Si3O2F6 (C2/c) / r2SCAN with independent particles and HSE06's gap / electronic contribution to the relative permittivity at the independent-particle level 2.18 / maximum theoretical power conversion efficiency (PCE) of a solar absorber layer 500 nm thick 10.6 % / α(589 nm) 0.00 per μm
Si3F10 (P-1, triclinic) / r2SCAN with independent particles and HSE06's gap / electronic contribution to the relative permittivity at the independent-particle level 1.87 / maximum theoretical power conversion efficiency (PCE) of a solar absorber layer 500 nm thick 5.3 % / α(589 nm) 0.00 per μm
La5Mo2O12 (C2, monoclinic) / r2SCAN+U with independent particles and r2SCAN+U's gap / electronic contribution to the relative permittivity at the independent-particle level 4.81 / α(589 nm) 0.77 per μm / maximum theoretical power conversion efficiency (PCE) of a solar absorber layer 30 nm thick 1.7 %
MnFe2TiO6 (R3, rhombohedral) / r2SCAN+U with independent particles and r2SCAN+U's gap / electronic contribution to the relative permittivity at the independent-particle level 6.29 / α(589 nm) 9.93 per μm / maximum theoretical power conversion efficiency (PCE) of a solar absorber layer 30 nm thick 9.6 %
CaCu3O4 (Pm-3n, cubic) / r2SCAN+U with independent particles and r2SCAN+U's gap / electronic contribution to the relative permittivity at the independent-particle level 7.52 / α(589 nm) 23.94 per μm
LiVS2 (P6_3/mmc, hexagonal) / r2SCAN+rVV10 with independent particles and HSE06's gap / electronic contribution to the relative permittivity at the independent-particle level 11.43 / α(589 nm) 35.81 per μm